DFT results

r2SCAN gives Hf7SrC8 (space group Fmmm) (two solute atoms near each other) a shortest Sr–Sr distance of 3.197 angstrom.